Simulation summary

According to optB88-vdW, 24R-silicon carbide (-3% biaxial strain in the (0001) plane) has a CBM effective mass of 0.56 m0. Experimentally, unstrained SiC (α, wurtzite, P63mc) has an electron mass of 0.6 m_e.

At the DFT (PBE) level, CaZnFe$_4$O$_8$ (R3m, #160) (-4.5% uniaxial strain along [1-100]) shows an average volume per atom of 11.1 Å3/atom.

At the hybrid DFT (HSE06) level, MnGeS$_2$ (C2/m, #12) (-1.5% biaxial strain in the (001) plane) shows a net magnetic moment μ of 0.00 Bohr magnetons per atom.

According to DFT (PBEsol), ordered SrZr$_{0.5}$Ti$_{0.5}$O$_3$ (P4/mmm, #123) (remark: without LO-TO splitting) has a maximum zone-center phonon frequency (no LO-TO splitting) of 774 cm-1.

At the DFT (PBEsol) level, antiperovskite Sc$_3$TlC shows a longitudinal sound velocity v$_l$ (polycrystalline) of 5.912 km/s, a transverse wave speed c$_T$ in a polycrystalline solid of 3.715 km/s and a Debye temperature from elastic constants of 462.9 K.

At the DFT (LDA) level, ordered InP$_{0.5}$Sb$_{0.5}$ (P-4m2, #115) shows a formation energy of -0.12 eV atom⁻¹.

According to DFT (PBE), TiVAl$_2$ (Pmmm, #47) (on the lattice of TiVSi2) has a DOS near E$_F$ (about ±0.2 eV) of 0.779 states/eV per atom and a mean Fermi velocity ⟨v$_F$⟩ of 3.576 10⁵ m/s.

At the DFT (PBE) level, GeZrO$_4$ (P4/nbm, #125) shows a formation energy of -2.51 eV atom⁻¹.